Computed values

HSE06 on r2SCAN geometries gives an O atom (bonded to 2 In and 2 Zn; 2.70 Å from the defect) at an O vacancy holding one H (charge +1; as H on metal; the missing O was bonded to 1 In and 3 Zn; nearest metals Zn at 1.9 Å, In at 1.9 Å, Zn at 2.0 Å, Zn at 3.1 Å and Zn at 3.2 Å) in low-density a-InGaZnO4 model with ρ = 4.75 g·cm⁻³ (remark: such values missed their lab check; a learned potential made the glass) an oxygen-17 quadrupolar coupling C_Q of -2.68 MHz.
DFT-r2SCAN predicts that an O atom (bonded to 2 In and 1 Ga; 3.42 Å from the defect) at an O vacancy (charge +2; the missing O was bonded to 2 In and 1 Ga; nearest metals In at 2.2 Å, In at 2.2 Å, Ga at 2.3 Å, Ga at 3.5 Å and Ga at 3.5 Å) in amorphous indium gallium oxide with an atomic In:Ga ratio of 1:1 (remark: such values missed their lab check; a learned potential made the glass) has an oxygen-17 quadrupolar coupling C_Q of 5.65 MHz and a η (EFG) of 0.31.
HSE06 on r2SCAN geometries gives an O atom (bonded to 2 Ga and 1 Zn; 3.02 Å from the defect) at an O vacancy (charge +2; the missing O was bonded to 2 Ga and 2 Zn; nearest metals Ga at 2.2 Å, Ga at 2.4 Å, Zn at 2.5 Å, Zn at 2.7 Å and Ga at 3.0 Å) in amorphous Ga-Zn oxide (Ga:Zn = 5:1) (remark: such values missed their lab check; a learned potential made the glass; includes a lasting rearrangement of the glass) an oxygen-17 quadrupolar coupling C_Q of 5.56 MHz.
DFT-r2SCAN predicts that an O atom (bonded to 2 In and 2 Zn; 4.00 Å from the defect) at interstitial H (charge -1; as H on metal; nearest metals Zn at 1.6 Å, In at 2.1 Å, In at 2.3 Å, Zn at 2.6 Å and Zn at 3.1 Å) in amorphous indium zinc oxide with an atomic In:Zn ratio of 1:1 (remark: such values missed their lab check; a learned potential made the glass; usually not the lowest form at this charge; includes a lasting rearrangement of the glass; the sign means little, as η is near 1) has an oxygen-17 quadrupolar coupling C_Q of 1.35 MHz and a η (EFG) of 0.95.
LAK on r2SCAN geometries predicts that an O atom (bonded to 4 In; 3.14 Å from the defect) at an O vacancy (charge +2; the missing O was bonded to 4 In; nearest metals In at 2.3 Å, In at 2.4 Å, In at 2.4 Å, In at 2.8 Å and In at 3.4 Å) in amorphous InGaZnO_x (In/Ga/Zn molar ratio 10/1/1) (remark: such values missed their lab check; a learned potential made the glass) has an oxygen-17 quadrupolar coupling C_Q of -1.88 MHz.
LAK on r2SCAN geometries gives an O atom (bonded to 4 In; 2.59 Å from the defect) at interstitial H (charge -1; as a hydroxyl; nearest metals In at 2.5 Å, Zn at 2.7 Å, In at 2.7 Å, In at 2.8 Å and In at 3.1 Å) in amorphous InGaZnO_x (In/Ga/Zn molar ratio 3/1/1) (remark: such values missed their lab check; a learned potential made the glass; it may ionize in a larger cell; metals trap two of the electrons, and in HSE06 such forms are almost never as stable as charge +1; includes a lasting rearrangement of the glass) an oxygen-17 quadrupolar coupling C_Q of -2.04 MHz.
LAK on r2SCAN geometries gives an O atom (bonded to 2 In and 2 Zn; 2.63 Å from the defect) at interstitial H (charge -1; as H on metal; nearest metals Zn at 1.7 Å, In at 2.0 Å, In at 3.0 Å, Zn at 3.1 Å and In at 3.5 Å) in amorphous InGaZnO_x (In/Ga/Zn molar ratio 5/1/3) (remark: such values missed their lab check; a learned potential made the glass; usually not the lowest form at this charge) an oxygen-17 quadrupolar coupling C_Q of -2.85 MHz.
HSE06 on r2SCAN geometries gives an O atom (bonded to 2 In and 1 Ga; 3.88 Å from the defect) at interstitial H (charge -1; as a hydroxyl; nearest metals Ga at 2.3 Å, Ga at 2.4 Å, Ga at 2.5 Å, In at 2.5 Å and In at 2.8 Å) in amorphous InGaZnO_x (In/Ga/Zn molar ratio 2/3/1) (remark: such values missed their lab check; a learned potential made the glass; it may ionize in a larger cell; metals trap two of the electrons, and in HSE06 such forms are almost never as stable as charge +1) an oxygen-17 quadrupolar coupling C_Q of 5.20 MHz.
DFT-r2SCAN predicts that an O atom (bonded to 4 In; 3.76 Å from the defect) at an O vacancy holding two H (charge +2; as one H on metal and a hydroxyl; the missing O was bonded to 4 In; nearest metals In at 2.0 Å, In at 2.1 Å, In at 2.7 Å, In at 2.8 Å and In at 3.8 Å) in am-In2O3 (remark: such values missed their lab check; a learned potential made the glass) has an oxygen-17 quadrupolar coupling C_Q of -2.98 MHz and a η (EFG) of 0.34.
HSE06 on r2SCAN geometries predicts that an O atom (bonded to 1 In and 2 Ga; 3.09 Å from the defect) at an O vacancy (charge 0; the missing O was bonded to 2 Ga and 1 Zn; nearest metals Ga at 1.5 Å, Ga at 1.6 Å, Zn at 2.1 Å, Zn at 3.4 Å and Ga at 3.5 Å) in amorphous In-Ga-Zn oxide (In:Ga:Zn = 1:2:1) (remark: such values missed their lab check; a learned potential made the glass) has an oxygen-17 quadrupolar coupling C_Q of 5.49 MHz.
DFT-r2SCAN gives an O atom (bonded to 3 Ga; 2.52 Å from the defect) at an O vacancy (charge 0; the missing O was bonded to 4 Ga; nearest metals Ga at 1.3 Å, Ga at 1.6 Å, Ga at 2.3 Å, Ga at 2.3 Å and Ga at 3.4 Å) in amorphous indium gallium oxide with an atomic In:Ga ratio of 1:5 (remark: such values missed their lab check; a learned potential made the glass) an oxygen-17 quadrupolar coupling C_Q of 5.99 MHz and a η (EFG) of 0.59.
HSE06 on r2SCAN geometries gives an O atom (bonded to 2 In and 2 Zn; 3.09 Å from the defect) at an O vacancy (charge 0; the missing O was bonded to 1 In and 3 Zn; nearest metals In at 1.6 Å, Zn at 1.8 Å, Zn at 2.3 Å, Zn at 2.4 Å and Ga at 3.6 Å) in amorphous In-Ga-Zn oxide (In:Ga:Zn = 1:1:2) (remark: such values missed their lab check; a learned potential made the glass) an oxygen-17 quadrupolar coupling C_Q of -3.14 MHz.
DFT-r2SCAN predicts that an O atom (bonded to 2 In and 2 Ga at 1.94 to 2.22 Å) in amorphous InGaZnO_x (In/Ga/Zn molar ratio 4/2/3) (melt-quench model no. 1, without defects) (remark: such values missed their lab check; a learned potential made the glass) has an oxygen-17 quadrupolar coupling C_Q of 2.88 MHz and a η (EFG) of 0.42.
HSE06 on r2SCAN geometries predicts that an O atom (bonded to 4 Zn at 1.90 to 1.98 Å) in amorphous InGaZnO_x (In/Ga/Zn molar ratio 1/3/6) (melt-quench model no. 2, without defects) (remark: such values missed their lab check; a learned potential made the glass) has an oxygen-17 quadrupolar coupling C_Q of 1.87 MHz.
DFT-r2SCAN predicts that an O atom (bonded to 3 Ga; 2.61 Å from the defect) at interstitial H (charge +1; as a hydroxyl; nearest metals Ga at 2.3 Å, Ga at 2.6 Å, Ga at 2.7 Å, Ga at 2.8 Å and Ga at 2.9 Å) in am-Ga2O3 (remark: such values missed their lab check; a learned potential made the glass; includes a lasting rearrangement of the glass) has an oxygen-17 quadrupolar coupling C_Q of 5.76 MHz and a η (EFG) of 0.28.
LAK on r2SCAN geometries predicts that an O atom (bonded to 1 Ga and 3 Zn; 3.95 Å from the defect) at interstitial H (charge -1; as a hydroxyl; nearest metals Zn at 2.3 Å, Zn at 2.5 Å, In at 2.6 Å, In at 2.6 Å and In at 2.9 Å) in amorphous InGaZnO_x (In/Ga/Zn molar ratio 3/1/2) (remark: such values missed their lab check; a learned potential made the glass; it may ionize in a larger cell; metals trap two of the electrons, and in HSE06 such forms are almost never as stable as charge +1) has an oxygen-17 quadrupolar coupling C_Q of 1.08 MHz.
HSE06 on r2SCAN geometries gives an O atom (bonded to 1 In and 3 Zn; 3.02 Å from the defect) at interstitial H (charge -1; as H on metal; nearest metals Zn at 1.6 Å, In at 2.1 Å, In at 3.1 Å, In at 3.6 Å and Zn at 3.6 Å) in amorphous indium zinc oxide with an atomic In:Zn ratio of 2:1 (remark: such values missed their lab check; a learned potential made the glass; usually not the lowest form at this charge; the sign means little, as η is near 1) an oxygen-17 quadrupolar coupling C_Q of 2.12 MHz.
DFT-r2SCAN predicts that an O atom (bonded to 3 Ga; 3.29 Å from the defect) at an O vacancy holding two H (charge 0; as two H on metals; the missing O was bonded to 1 In, 1 Ga and 2 Zn; nearest metals Zn at 1.7 Å, Ga at 1.9 Å, Zn at 2.3 Å, In at 2.4 Å and Zn at 3.5 Å) in amorphous In-Ga-Zn oxide (In:Ga:Zn = 1:3:2) (remark: such values missed their lab check; a learned potential made the glass; the sign means little, as η is near 1) has an oxygen-17 quadrupolar coupling C_Q of 4.69 MHz and a η (EFG) of 0.98.
DFT-r2SCAN gives an O atom (bonded to 2 In and 2 Zn; 3.11 Å from the defect) at interstitial H (charge -1; as a hydroxyl; nearest metals In at 2.5 Å, Zn at 2.7 Å, In at 2.8 Å, In at 2.8 Å and In at 3.1 Å) in amorphous InGaZnO_x (In/Ga/Zn molar ratio 2/1/3) (remark: such values missed their lab check; a learned potential made the glass; it may ionize in a larger cell; metals trap two of the electrons, and in HSE06 such forms are almost never as stable as charge +1; includes a lasting rearrangement of the glass) an oxygen-17 quadrupolar coupling C_Q of -3.40 MHz and a η (EFG) of 0.60.
HSE06 on r2SCAN geometries predicts that an O atom (bonded to 2 In and 2 Ga; 3.69 Å from the defect) at interstitial H (charge -1; as a hydroxyl; nearest metals In at 2.4 Å, In at 2.7 Å, In at 2.7 Å, In at 2.8 Å and In at 3.0 Å) in amorphous indium gallium oxide with an atomic In:Ga ratio of 1:2 (remark: such values missed their lab check; a learned potential made the glass; it may ionize in a larger cell; metals trap two of the electrons, and in HSE06 such forms are almost never as stable as charge +1; includes a lasting rearrangement of the glass) has an oxygen-17 quadrupolar coupling C_Q of 4.43 MHz.
LAK on r2SCAN geometries gives an O atom (bonded to 1 In and 3 Zn; 3.10 Å from the defect) at an O vacancy holding one H (charge +1; as H on metal; the missing O was bonded to 2 In and 2 Zn; nearest metals Zn at 2.2 Å, In at 2.2 Å, Zn at 2.6 Å, Zn at 2.6 Å and In at 2.7 Å) in amorphous InGaZnO_x (In/Ga/Zn molar ratio 5/1/6) (remark: such values missed their lab check; a learned potential made the glass) an oxygen-17 quadrupolar coupling C_Q of -2.41 MHz.
HSE06 on r2SCAN geometries gives an O atom (bonded to 4 Zn; to 5 Zn without the defect; 3.04 Å from the defect) at an O vacancy holding one H (charge -1; as H on metal; the missing O was bonded to 4 Zn; nearest metals Zn at 1.8 Å, Zn at 1.9 Å, Zn at 2.2 Å, Zn at 2.8 Å and Zn at 3.4 Å) in amorphous indium zinc oxide with an atomic In:Zn ratio of 1:5 (remark: such values missed their lab check; a learned potential made the glass; it may ionize in a larger cell; metals trap two of the electrons, and in HSE06 such forms are almost never as stable as charge +1; the sign means little, as η is near 1) an oxygen-17 quadrupolar coupling C_Q of -3.24 MHz.
DFT-r2SCAN predicts that an O atom (bonded to 1 In, 1 Ga and 1 Zn; 3.04 Å from the defect) at interstitial H (charge -1; as a hydroxyl; nearest metals Zn at 2.5 Å, Ga at 2.5 Å, In at 2.7 Å, In at 2.8 Å and Ga at 3.0 Å) in amorphous InGaZnO_x (In/Ga/Zn molar ratio 3/2/1) (remark: such values missed their lab check; a learned potential made the glass; metals trap two of the electrons, and in HSE06 such forms are almost never as stable as charge +1; the sign means little, as η is near 1) has an oxygen-17 quadrupolar coupling C_Q of -2.95 MHz and a η (EFG) of 0.96.
HSE06 on r2SCAN geometries gives an O atom (bonded to 1 In and 3 Zn; 3.19 Å from the defect) at an O vacancy holding one H (charge +1; as H on metal; the missing O was bonded to 2 In and 2 Zn; nearest metals In at 2.1 Å, Zn at 2.2 Å, In at 2.5 Å, Zn at 2.7 Å and Zn at 2.7 Å) in amorphous indium zinc oxide with an atomic In:Zn ratio of 1:3 (remark: such values missed their lab check; a learned potential made the glass) an oxygen-17 quadrupolar coupling C_Q of -1.25 MHz.
LAK on r2SCAN geometries predicts that an O atom (bonded to 3 Ga; 2.34 Å from the defect) at interstitial H (charge -1; as a hydroxyl; nearest metals Zn at 2.5 Å, Ga at 2.5 Å, In at 2.7 Å, Ga at 2.8 Å and Ga at 2.8 Å) in amorphous InGaZnO_x (In/Ga/Zn molar ratio 2/2/1) (remark: such values missed their lab check; a learned potential made the glass; metals trap two of the electrons, and in HSE06 such forms are almost never as stable as charge +1) has an oxygen-17 quadrupolar coupling C_Q of 5.53 MHz.
DFT-r2SCAN gives an O atom (bonded to 2 In and 1 Zn; 3.34 Å from the defect) at interstitial H (charge +1; as a hydroxyl; nearest metals In at 2.6 Å, Zn at 2.7 Å, In at 2.7 Å, In at 2.7 Å and In at 2.8 Å) in amorphous In-Ga-Zn oxide (In:Ga:Zn = 2:1:2) (remark: such values missed their lab check; a learned potential made the glass) an oxygen-17 quadrupolar coupling C_Q of 4.27 MHz and a η (EFG) of 0.59.
DFT-r2SCAN predicts that an O atom (bonded to 1 In and 3 Zn; 3.97 Å from the defect) at an O vacancy (charge 0; the missing O was bonded to 4 In; nearest metals In at 1.7 Å, In at 1.8 Å, In at 2.5 Å, Zn at 2.9 Å and In at 2.9 Å) in amorphous In-Zn oxide (In:Zn = 1:2) (remark: such values missed their lab check; a learned potential made the glass; includes a lasting rearrangement of the glass) has an oxygen-17 quadrupolar coupling C_Q of -2.72 MHz and a η (EFG) of 0.41.
DFT-r2SCAN predicts that an O atom (bonded to 1 In and 2 Ga at 1.84 to 2.13 Å) in amorphous indium gallium oxide with an atomic In:Ga ratio of 2:1 (melt-quench model no. 2, without defects) (remark: such values missed their lab check; a learned potential made the glass) has an oxygen-17 quadrupolar coupling C_Q of 5.47 MHz and a η (EFG) of 0.13.